First-principles data

According to HSE06, Cs3NaZn2Sn2 (Pm) has a calculated direct band gap of 0.62 eV, a calculated electronic band gap Eg with SOC included of 0.57 eV and a calculated spin-orbit-corrected direct band-gap energy of 0.62 eV.
At the r2SCAN level, tetragonal Y4IrIn3 (P4/mmm) shows a bulk modulus of 71 GPa.
According to r2SCAN+rVV10, triclinic C20H16Cu2N4O21V8 (P-1) has a single-crystal elastic constant C44 of 10.9 GPa, a single-crystal elastic constant C55 of 18.6 GPa, a single-crystal elastic constant C66 of 15.3 GPa, a single-crystal elastic constant C14 of 3.0 GPa, a single-crystal elastic constant C15 of 9.7 GPa and a single-crystal elastic constant C16 of -2.7 GPa.
According to r2SCAN, orthorhombic TiVSb (Pmmn) has a worst-axis resistivity scaling figure of merit ρ0 × λ of 69.8 ×10⁻¹⁶ Ω m².
At the r2SCAN level, orthorhombic Ti3Pt5 (Fmmm) shows a nearest-neighbour bond length d(Ti–Pt) of 2.66 angstrom.
According to r2SCAN, orthorhombic YAgAl (Pnma) has an Al quadrupolar coupling magnitude of 7.17 MHz and a max. NQR freq. (Al) of 2.15 MHz.
At the r2SCAN level, orthorhombic BaCl2·H2O (Pnma) shows a ΔE(VB1–VB2) of 0.03 eV.
According to r2SCAN+rVV10, orthorhombic NaAg2Cl4 (Imma) has an Ag 4d projected DOS at the Fermi level (states/eV per Ag atom) of 0.70 and a Cl 3p projected DOS at the Fermi level (states/eV per Cl atom) of 0.50.
At the r2SCAN level, Pa2TeO8 (C2/m) shows a formation energy per atom of -2.8 eV per atom.
According to r2SCAN+rVV10, monoclinic Cs2USe3 (C2/m) has a valence-band separation Ev1 − Ev2 within the VBM spin channel of 0.01 eV.
At the r2SCAN shifted to the HSE06 gap level, monoclinic SrSnGeO5 (C2/c) shows a direct absorption edge (α = 1 μm⁻¹) of 4.83 eV, a calculated absorption onset energy minus bandgap of 0.48 eV, a direct absorption edge (α = 10 μm⁻¹) of 5.52 eV, a direct absorption coefficient at 589 nm of 0.00 per μm and an ideal solar conversion efficiency of a 0.5 micron thick PV cell without phonon-assisted absorption of 0.0 %.
At the r2SCAN level, Th2Mn12P7 (P-6) shows a total DOS at the Fermi energy calculated with SOC of 0.52 per eV per atom.
At the r2SCAN level, orthorhombic Ag2HgF4 (Imma) shows a nearest-neighbour bond length d(Hg–F) of 2.21 angstrom and a nearest-neighbour bond length d(Ag–F) of 2.31 angstrom.
According to r2SCAN+U, monoclinic RbInTiF6 (Cm) has a number of 4p electrons per rubidium atom in filled states of 6.0, a DOS-weighted average of E − E_VBM over occupied Rb 4p states of -9.04 eV, a number of 5s electrons per indium atom in filled states of 1.8, a DOS-weighted average of E − E_VBM over occupied In 5s states of -0.73 eV, a number of 5p electrons per indium atom in filled states of 0.4 and a DOS-weighted average of E − E_VBM over occupied In 5p states of -3.91 eV.
At the r2SCAN+rVV10 level, orthorhombic SbOF (Pbca) shows a mdh* of 3.8 m₀, a valence band effective density of states Nv at room temperature of 1.8e+20 cm^-3 and a ΔE(VB1–VB2) of 0.00 eV.
According to r2SCAN, Co2NiCuN (P4/mmm) has a plasma energy of 3.17 eV, a root-mean-square Fermi velocity of 2.50 ×10⁵ m/s, a λ × ρ0 of 15.2 ×10⁻¹⁶ Ω m², a lowest Drude plasma frequency of 2.98 eV, a largest principal plasma frequency of 3.52 eV and a product of resistivity and electron mean free path along the most favourable axis of 13.0 ×10⁻¹⁶ Ω m².
According to r2SCAN, monoclinic CaPdZn11 (C2/m) has an ε2^inter(3 eV) of 12 and an ε2^inter(5 eV) of 4.7.
According to r2SCAN, tetragonal Sr5ZnGa4 (P4/mmm) has a bulk modulus of 32 GPa.
At the r2SCAN level, tetragonal Mg2WRh5B2 (P4/mbm) shows a mean Mg Bader volume of 5.4 Å3, a mean W Bader volume of 14.8 Å3, a mean Rh Bader volume of 18.2 Å3 and a mean B Bader volume of 7.3 Å3.
At the r2SCAN shifted to the HSE06 gap level, rhombohedral Ba3Dy4O9 (R32) shows a refractive index at 589 nm (E ⊥ c) of 1.96 and a refractive index at 589 nm for light polarized along c of 1.99.
At the HSE06 level, monoclinic C10H12CoN2O8S2 (C2/c) shows a calculated electronic band gap of 4.1 eV.
According to r2SCAN, monoclinic Sr3Pt4Ge2 (C2/m) (remark: metallic, and in good metals electrons carry most of the heat) has a bulk-to-shear modulus ratio of 3.23, a longitudinal speed of sound of 3.25 km/s, a shear-wave speed cs of 1.52 km/s, a Debye sound velocity vD of 1.71 km/s, a Debye temperature of 179 K and a glass limit of κ_lat of 0.43 W/m·K.
According to r2SCAN, tetragonal MgHf2Zr3 (P4/mmm) has a volume-specific absorption cross-section σ_abs/V of a small sphere in H₂O (400–700 nm) of 16 μm²/μm³ and a volume-specific absorption cross-section σ_abs/V of a small sphere in H₂O (700–1350 nm) of 4.6 μm²/μm³.
At the r2SCAN level, tetragonal Zr2CrRh (P4/mmm) shows a mean Zr Bader volume of 14.8 Å3, a mean Cr Bader volume of 18.4 Å3 and a mean Rh Bader volume of 22.0 Å3.
At the r2SCAN+rVV10 level, monoclinic IrBr3Cl (Cc) shows a worst-axis resistivity scaling figure of merit ρ0 × λ of 305 ×10⁻¹⁶ Ω m².
At the r2SCAN+U level, monoclinic Fe4O(PO4)2 (P21/c) shows a net magnetic moment μ of 0.5 μ_B/atom.
At the r2SCAN level, trigonal MgCu2P2 (P-3m1) shows an unscreened Drude ħω_p of 5.51 eV, a lowest bare plasma energy over all polarisations of 3.90 eV, a lowest plasmon excitation energy of 2.66 eV, an extent of the optically clear region above the plasmon energy of 0.00 eV, a localised surface plasmon Q factor (−ε1/ε2) for 633 nm light of 1.5 and a solar absorptance αs (opaque) of 38 %.
At the r2SCAN level, cubic NiCu3 (Pm-3m) shows a volume-specific absorption cross-section σ_abs/V of a small sphere in H₂O (400–700 nm) of 18 μm²/μm³ and a volume-specific absorption cross-section σ_abs/V of a small sphere in H₂O (700–1350 nm) of 4.7 μm²/μm³.
According to r2SCAN+U, rhombohedral Mg2MnWO6 (R3) has a net magnetic moment μ of 0.0 μ_B/atom.
According to r2SCAN, monoclinic ZrCr5P3 (P21/m) has an ε1 at 633 nm of 2.6 and an imaginary part of the dielectric function at 633 nm of 25.
According to r2SCAN, tetragonal Ta5W4Ir (P4/mmm) has a nearest-neighbour bond length d(Ta–W) of 2.76 angstrom and a nearest-neighbour bond length d(Ta–Ir) of 2.78 angstrom.
At the r2SCAN+rVV10 shifted to the HSE06 gap level, NH4HCO2 (Pc) shows a refractive index at 589 nm for light polarized at 20° to a of 1.42, an index of refraction for b-polarized light (589 nm) of 1.56 and a 589 nm refractive index for polarization 19° off the c-axis of 1.59.